CoFe (Pm-3m), +2% uniaxial strain along [111], other dimensions held by DFT (PBEsol) -> average nearest-neighbour interatomic distance 2.428 angstrom, shortest Co nearest-neighbour distance 2.428 angstrom, longest Co bond length in the first coordination shell 2.471 angstrom
trigonal W2MoReS8 (P3m1), biaxially strained by +1.6% in the (11-20) plane, cell otherwise fixed by PBE+D3(BJ) -> average nearest-neighbour interatomic distance 2.404 angstrom, shortest Re nearest-neighbour distance 2.390 angstrom, longest Re bond length in the first coordination shell 2.400 angstrom
orthorhombic MgCdZnO3 (Imm2), ε = +3% along [100], all other strain components zero by DFT (PBE) -> average nearest-neighbour interatomic distance 2.058 angstrom, shortest O nearest-neighbour distance 2.012 angstrom, longest O bond length in the first coordination shell 2.241 angstrom
orthorhombic In8SeSTe6 (Cmm2), ε = +3% along [001], all other strain components zero by DFT (PBE) -> average nearest-neighbour interatomic distance 2.936 angstrom, shortest Te nearest-neighbour distance 2.853 angstrom, longest Te bond length in the first coordination shell 2.871 angstrom
CdPSe3, sheet, +1% biaxial strain in its plane by DFT (PBEsol) -> average nearest-neighbour interatomic distance 2.325 angstrom, geometric thickness (center to center of the outermost atoms) 3.508 angstrom, shortest Cd nearest-neighbour distance 2.804 angstrom, longest Cd bond length in the first coordination shell 2.847 angstrom
orthorhombic Si2CGe (Pmn21), biaxially strained by -2.25% in the (001) plane, cell otherwise fixed by DFT (PBE) -> average nearest-neighbour interatomic distance 2.004 angstrom, shortest C nearest-neighbour distance 1.893 angstrom, longest C bond length in the first coordination shell 1.970 angstrom
A15 Nb3Pt (Pm-3n), ε = +2% along [110], all other strain components zero by DFT (PBEsol) -> average nearest-neighbour interatomic distance 2.652 angstrom, shortest Nb nearest-neighbour distance 2.563 angstrom, longest Nb bond length in the first coordination shell 3.193 angstrom
tetragonal lead(II) oxide, biaxially strained by -1.5% in the (001) plane, cell otherwise fixed by rev-vdW-DF2 -> average nearest-neighbour interatomic distance 2.326 angstrom, shortest O nearest-neighbour distance 2.326 angstrom, longest O bond length in the first coordination shell 2.326 angstrom
MoCr2Si6 (C222), -2.4% biaxial strain in the (001) plane, other dimensions held by DFT (PBE) -> average nearest-neighbour interatomic distance 2.463 angstrom, shortest Si nearest-neighbour distance 2.436 angstrom, longest Si bond length in the first coordination shell 2.582 angstrom
monoclinic Ag4Cu5Sn2Sb (Cm), biaxially strained by -4.5% in the (001) plane, cell otherwise fixed by DFT (PBEsol) -> average nearest-neighbour interatomic distance 2.646 angstrom, shortest Sb nearest-neighbour distance 2.625 angstrom, longest Sb bond length in the first coordination shell 2.837 angstrom
TiGePTe2, sheet, -2% biaxial strain in its plane by DFT (PBEsol) -> average nearest-neighbour interatomic distance 2.635 angstrom, geometric thickness (center to center of the outermost atoms) 6.953 angstrom, shortest Ge nearest-neighbour distance 2.612 angstrom, longest Ge bond length in the first coordination shell 2.840 angstrom
orthorhombic Mg2TlGaI8 (Cmmm), lattice fixed to that of Mg2TlInI8 by DFT (PBEsol) -> average nearest-neighbour interatomic distance 2.898 angstrom, ⟨dNN⟩ (Ga site, 6-fold coordination) 2.870 angstrom
monoclinic Ga3AlAs4 (Cm), ε = +4.5% along [001], all other strain components zero by DFT (PBEsol) -> average nearest-neighbour interatomic distance 2.485 angstrom, shortest Ga nearest-neighbour distance 2.482 angstrom, longest Ga bond length in the first coordination shell 2.524 angstrom
HfSi5C4Ge2 (Pmm2), +1.6% biaxial strain in the (100) plane, other dimensions held by DFT (PBE) -> average nearest-neighbour interatomic distance 2.080 angstrom, shortest Ge nearest-neighbour distance 2.328 angstrom, longest Ge bond length in the first coordination shell 2.441 angstrom
tetragonal Pb2InAsO6 (P4/mmm), lattice fixed to that of Pb2InNbO6 by DFT-LDA -> average nearest-neighbour interatomic distance 2.116 angstrom, ⟨dNN⟩ (As site, 6-fold coordination) 1.940 angstrom
rock-salt MgSe (Fm-3m), +2.4% biaxial strain in the (111) plane, other dimensions held by DFT (PBEsol) -> average nearest-neighbour interatomic distance 2.768 angstrom, shortest Se nearest-neighbour distance 2.768 angstrom, longest Se bond length in the first coordination shell 2.768 angstrom
GeTiO4 (Pmmm), on the lattice of GeSiO4 by DFT (PBEsol) -> average nearest-neighbour interatomic distance 1.826 angstrom, ⟨dNN⟩ (Ti site, 6-fold coordination) 1.854 angstrom
trigonal BaZn2PAs (P3m1), lattice fixed to that of SrZn2PAs by DFT (PBEsol) -> average nearest-neighbour interatomic distance 2.574 angstrom, ⟨dNN⟩ (Ba site, 6-fold coordination) 3.102 angstrom
hexagonal TiMoSe2Te2 (P-6m2), lattice fixed to that of WMoSe2Te2 by PBE+D3(BJ) -> average nearest-neighbour interatomic distance 2.642 angstrom, ⟨dNN⟩ (Ti site, 6-fold coordination) 2.734 angstrom
Lu4Ti3O12 (R-3), -3% biaxial strain in the (0001) plane, other dimensions held by DFT (r2SCAN) -> average nearest-neighbour interatomic distance 1.950 angstrom, shortest Ti nearest-neighbour distance 1.879 angstrom, longest Ti bond length in the first coordination shell 1.980 angstrom
GeSSe, ultrathin sheet, biaxial strain ε∥ = +3% by DFT (PBE) -> average nearest-neighbour interatomic distance 2.529 angstrom, geometric thickness (center to center of the outermost atoms) 2.855 angstrom, shortest Ge nearest-neighbour distance 2.502 angstrom, longest Ge bond length in the first coordination shell 2.582 angstrom
monoclinic Ag2In2SSe3 (C2), ε = -2.25% along [100], all other strain components zero by DFT-LDA -> average nearest-neighbour interatomic distance 2.482 angstrom, shortest S nearest-neighbour distance 2.419 angstrom, longest S bond length in the first coordination shell 2.467 angstrom
orthorhombic ZrV4N5 (Immm), ε = +2.4% along [100], all other strain components zero by DFT (r2SCAN) -> average nearest-neighbour interatomic distance 2.057 angstrom, shortest N nearest-neighbour distance 2.029 angstrom, longest N bond length in the first coordination shell 2.297 angstrom
Ca2SnSe6O, ultrathin sheet by DFT (PBE) -> average nearest-neighbour interatomic distance 2.460 angstrom, geometric thickness (center to center of the outermost atoms) 4.123 angstrom, lattice parameter a 7.435 angstrom, mean distance between the Ca site and its first-shell neighbors 2.844 angstrom
cadmium iodide, ultrathin sheet by DFT (PBE) -> average nearest-neighbour interatomic distance 3.035 angstrom, geometric thickness (center to center of the outermost atoms) 3.447 angstrom, lattice parameter a 4.327 angstrom, ⟨dNN⟩ (I site, 3-fold coordination) 3.035 angstrom
monoclinic Bi3SbTe6 (Pm), biaxially strained by +3% in the (001) plane, cell otherwise fixed by PBE+D3(BJ) -> average nearest-neighbour interatomic distance 3.101 angstrom, shortest Bi nearest-neighbour distance 3.077 angstrom, longest Bi bond length in the first coordination shell 3.296 angstrom
tetragonal CuSnO2 (P4/nmm), lattice fixed to that of CdSnO2 by rev-vdW-DF2 -> average nearest-neighbour interatomic distance 2.105 angstrom, ⟨dNN⟩ (Cu site, 4-fold coordination) 2.048 angstrom
W3Se5S, sheet, +2% biaxial strain in its plane by DFT (PBEsol) -> average nearest-neighbour interatomic distance 2.480 angstrom, geometric thickness (center to center of the outermost atoms) 3.353 angstrom, shortest S nearest-neighbour distance 2.408 angstrom, longest S bond length in the first coordination shell 2.408 angstrom
Mn3Ag2Cu5 (P4/mmm) by DFT (PBEsol) -> average nearest-neighbour interatomic distance 2.577 angstrom, lattice parameter a 2.820 angstrom, lattice constant c 16.61 angstrom, ⟨dNN⟩ (Cu site, 12-fold coordination) 2.671 angstrom
PbHfO3 (Pm-3m), on the lattice of PbTiO3 by DFT (PBEsol) -> average nearest-neighbour interatomic distance 2.121 angstrom, ⟨dNN⟩ (Hf site, 6-fold coordination) 1.959 angstrom
tetragonal MgCdSn2P4 (I-4), biaxially strained by +3% in the (001) plane, cell otherwise fixed by DFT (PBEsol) -> average nearest-neighbour interatomic distance 2.569 angstrom, shortest Cd nearest-neighbour distance 2.617 angstrom, longest Cd bond length in the first coordination shell 2.617 angstrom
trigonal Mn2SSe (P3m1), biaxially strained by +1.6% in the (10-10) plane, cell otherwise fixed by DFT (PBEsol) (remark: not the ground state) -> average nearest-neighbour interatomic distance 2.452 angstrom, shortest Mn nearest-neighbour distance 2.420 angstrom, longest Mn bond length in the first coordination shell 2.568 angstrom